compound; space group; case; theory; remark; result
gas-phase ligand exchange CoCp2 + Al(CH3)3 → Co(CH3)Cp + Al(CH3)2Cp; -; -; PW6B95-D3(BJ)//ωB97X-D3(BJ); "not checked against measurements; spin-contaminated"; transition-state enthalpy at 298 K (relative to the separated reactants, doublet path, step 1 of 2) 57.2 kJ/mol
InGaZnO4 (R3m) with Br on 2.78% of the O sites (1.4×10²¹ cm⁻³); -; crystal with Ga and Zn in separate layers, periodic array of neutral dopants, site beside 1 Ga and 3 Zn, at the undoped r2SCAN lattice, site symmetry m, no spin-orbit coupling; TASK on r2SCAN geometries; not checked against measurements; "shift of the valence band edge on doping (aligned at the host's cores) -0.181 eV; spectral weight kept by the valence band edge 83 %; share of the valence band edge on Br 2.6 %; shift of the conduction band edge on doping (aligned at the host's cores) -0.076 eV; spectral weight kept by the conduction band edge 97 %; share of the conduction band edge on Br 0.8 %"
c-boron nitride; -; pair made of interstitial hydrogen and carbon incorporated on the nitrogen sublattice, charge -1, spin 1/2, about Cs symmetry, nucleus: N with 4 B at 1.54 to 1.58 Å, 3.65 Å from the atom with the most spin; PBEsol on HSE06 geometries; this charge is never the stable one; "isotropic ¹⁴N hyperfine coupling a 19.2 MHz; axial ¹⁴N hyperfine coupling b (A∥ = a + 2b) 0.48 MHz; quadrupole coupling eQVzz/h of ¹⁴N -0.33 MHz; net spin on the atom (in its Voronoi cell) 0.014 electrons"
BH2 on the Ru(0001) surface at a hexafluoroacetylacetonate precoverage of 1.3 nm⁻²; -; 1.59 nm² cell, hfac: hexafluoroacetylacetonate; r2SCAN+rVV10//rev-vdW-DF2; the same calculation in rev-vdW-DF2 missed its lab check on clean surfaces; formation energy (against BH3(g) and H2(g)) -2.61 eV
hexagonal tantalum nitride; P-62m; He at a vacancy trap on the Ta sublattice, most stable inequivalent Ta site, He with 6 N + 2 Ta neighbours, including the vacancy formation energy, gaseous He reference, Ta removed to elemental Ta; r²SCAN; not checked against measurements; "solution energy (without zero-point energy) 4.08 eV; solution energy (with zero-point energy) 4.18 eV"
Ge(100)-(2×1) slab fully H-capped at the dimers, one H per dimer atom; -; "etch step (*Ge)2GeI2 + I(g) → (*Ge)GeI3 + *Ge• (I• breaking the Ge-Ge back bond; once the site has reacted with 1 HI), 1.28 nm² surface cell"; HSE06-D3(BJ)//r2SCAN+rVV10; "this method missed its lab check on barriers; a structure isn't fully relaxed; its electronic state is in doubt; semilocal DFT tends to lower or remove radicals' barriers; the saddle may be that of another motion"; "activation barrier (from the adsorbed state) 0.15 eV; reverse barrier 0.31 eV; overall barrier (largest rise from any state to a later one) 0.15 eV"
amorphous In-Ga-Zn-O (In:Ga:Zn = 2:1:3); -; "Zn atom (bonded to 5 O; to 4 O without the defect; 2.56 Å from the defect) at interstitial H (charge -1; as a hydroxyl; nearest metals Zn at 2.3 Å, Zn at 2.4 Å, Zn at 2.5 Å, Zn at 2.6 Å and In at 2.8 Å)"; r²SCAN; "such values missed their lab check; a learned potential made the glass; metals trap two of the electrons, and in HSE06 such forms are almost never as stable as charge +1; includes a lasting rearrangement of the glass"; "quadrupole coupling C_Q of ⁶⁷Zn -25.3 MHz; field-gradient asymmetry η 0.67"
gaseous ScOCl; -; name: chlorooxoscandium; binary-encounter-Bethe (BEB) theory on G0W0 levels//ωB97X-D3(BJ); not checked against measurements; "electron-impact ionization rate coefficient (Maxwellian electrons, kT = 2 eV) 2.9e-16 m³/s; electron-impact ionization rate coefficient (Maxwellian electrons, kT = 3 eV) 2.4e-15 m³/s; electron-impact ionization rate coefficient (Maxwellian electrons, kT = 5 eV) 1.5e-14 m³/s; electron-impact ionization rate coefficient (Maxwellian electrons, kT = 10 eV) 7.2e-14 m³/s"
interstitial H at the interface between SiO2 and Si0.75Ge0.25(110) strained to the Si lattice; -; within amorphous SiO2, 0.4 Å off interface 1, attached to 1 Si in charge state q = +1, to 1 Si in charge state q = -1; HSE; "one site in one model; shallow levels aren't counted; its rebonding leaves an atom further out short of a bond"; "stable charge with the Fermi level at the VBM of Si0.75Ge0.25 1 e; stable charge with the Fermi level at the CBM of Si0.75Ge0.25 -1 e"
aq. reaction producing H2S + ZnCl(OH)(H2O)2 from HCl + Zn(OH)(SH)(H2O)2; -; undissociated solutes at 1 mol L⁻¹ in pure water, no explicit solvent molecules; LC-ωPBE-D3(BJ)/SMD//B3LYP-D4; checked against only a few measurements; Gibbs energy of reaction at 25 °C -55.3 kJ/mol
bare (-111) surface of monoclinic ZrO2; -; "surface Zr atom (bonded to 6 O and H; 1.1 Å below the adsorbate-free surface's top heavy atom) beside intact adsorbed SiH3(NiPr2), 0.75 nm⁻² coverage"; HSE06 ΔSCF on r2SCAN+rVV10 geometries; "its lab check passed, but had no case like this; its calibration, in a metal, may not carry over; less sure for a transition metal in a compound"; core-level Zr 3d5/2 binding energy (from the vacuum level of the adsorbate-free surface, calibrated to one measured line) 186.79 eV
Cu2O(111) (clean surface); -; "C atom (in C5H8N2; bonded to H, C and N; one of 2 alike) of reacted 1,3-dimethylimidazol-2-ylidene (turned into C5H8N2O (with O from the slab, with no bond to the surface)), 0.81 nm⁻² coverage"; r2SCAN ΔSCF on r2SCAN+rVV10 geometries; "not checked against measurements; another termination may be more stable; the surface is metastable, as it has a lower form; includes a rearrangement of the slab; other products may be lower"; initial-state part of the C 1s shift (relative to C bonded to H, C and N in gaseous IMe) 1.77 eV
O_i near the a-HfO2/a-In2O3 interface; -; 2.4 Å inside amorphous HfO2 from interface 1, 1×Hf + 2×O bonding in charge state +2, 2×Hf + 2×In in charge state -2; HSE; "one site in one model; the defect moves or rebonds away from this site; this method missed its lab check"; isotropic O-17 hyperfine coupling of the atom with the most spin (charge state -1) -79.2 MHz
wurtzite aluminum nitride; -; platinum incorporated on the aluminum sublattice, charge +2, spin 1/2, about Cs symmetry, nucleus: N with 4 Al at 1.86 to 1.91 Å, 4.78 Å from the atom with the most spin, mean of 2 alike; DD-PBE0 on HSE06 geometries; -; "isotropic ¹⁴N hyperfine coupling a 2.57 MHz; axial ¹⁴N hyperfine coupling b (A∥ = a + 2b) 1.07 MHz; quadrupole coupling eQVzz/h of ¹⁴N 0.06 MHz; net spin on the atom (in its Voronoi cell) 0.019 electrons"
Ge dangling bond with two Ge and one Si back-bond near the SiO2/Si0.25Ge0.75(001) interface, the Si0.25Ge0.75 relaxed; -; 0.5 Å into the Si0.25Ge0.75 from interface 2, total charge 0, reaction: Ge-H + HF → Ge-F + H2; RPBE; "one path at one site in one model; the products have a lower arrangement; not checked against measurements"; energy of the final state relative to the neutral passivated site alone and HF in the gas 0.85 eV
aqueous oxidation of the Si-Si bond of SiF-Si at a corner of a ten-atom cage cut from silicon and capped with H, as on a (111) face (a cluster model of silicon) by H2O2 with F⁻; -; 1 mol dm⁻³ preassociated etchant, 3 further water molecules treated explicitly, oxidation in more than one elementary step; ωB97M-V/SMD//B3LYP-D4; this method missed its lab check; "gas-phase electronic part of the Gibbs energy barrier at 25 °C -27.5 kJ/mol; continuum solvation part of the Gibbs energy barrier at 25 °C 54.7 kJ/mol; zero-point part of the Gibbs energy barrier at 25 °C -8.0 kJ/mol; thermal enthalpy part of the Gibbs energy barrier at 25 °C 1.3 kJ/mol; entropic (-TΔS) part of the Gibbs energy barrier at 25 °C 51.8 kJ/mol"